DFT results

Au2Ba4O8Sr (I4/mmm, tetragonal) / r2SCAN meta-GGA / volume per atom 17.1 Å^3/atom